{"formula": "amorphous In-Zn oxide (In:Zn = 1:1)", "case": "Zn atom (bonded to 5 O; 2.54 Å from the defect) at interstitial H (charge +1; as a hydroxyl; nearest metals Zn at 2.5 Å, Zn at 2.5 Å, Zn at 2.5 Å, In at 2.7 Å and In at 2.8 Å)", "xc": "LAK on r2SCAN geometries", "remark": "such values missed their lab check; a learned potential made the glass; includes a lasting rearrangement of the glass", "⁶⁷Zn NQCC (C_Q) [MHz]": -22.3}
{"formula": "non-crystalline Ga-Zn oxide of metal composition Ga:Zn = 1:2", "case": "Zn atom (neighbours O at 1.88, 1.92, 1.99 and 2.04 Å; nearest metal Zn at 2.94 Å; 2.89 Å from the defect) at an O vacancy (charge +2; the missing O was bonded to 1 Ga and 3 Zn; nearest metals Zn at 2.5 Å, Zn at 2.7 Å, Zn at 2.8 Å, Zn at 2.9 Å and Ga at 3.0 Å)", "xc": "r²SCAN", "remark": "such values missed their lab check; a learned potential made the glass; includes a lasting rearrangement of the glass", "⁶⁷Zn NQCC (C_Q) [MHz]": -21.4, "quadrupolar asymmetry": 0.54}
{"formula": "non-crystalline Ga-Zn oxide of metal composition Ga:Zn = 1:5", "case": "Zn atom (bonded to 4 O; 3.25 Å from the defect) at an O vacancy holding one H (charge +1; as H on metal; the missing O was bonded to 1 Ga and 2 Zn; nearest metals Ga at 1.8 Å, Zn at 1.9 Å, Zn at 2.4 Å, Zn at 3.3 Å and Zn at 3.6 Å)", "xc": "r²SCAN", "remark": "such values missed their lab check; a learned potential made the glass; the sign means little, as η is near 1", "⁶⁷Zn NQCC (C_Q) [MHz]": -25.7, "quadrupolar asymmetry": 0.95}
{"formula": "non-crystalline In-Zn oxide of metal composition In:Zn = 2:1", "case": "Zn atom (bonded to 4 O; 3.44 Å from the defect) at an O vacancy (charge 0; the missing O was bonded to 3 In and 1 Zn; nearest metals In at 1.7 Å, In at 2.2 Å, Zn at 2.3 Å, In at 2.7 Å and Zn at 3.4 Å)", "xc": "LAK on r2SCAN geometries", "remark": "such values missed their lab check; a learned potential made the glass; it may ionize in a larger cell", "⁶⁷Zn NQCC (C_Q) [MHz]": 27.1}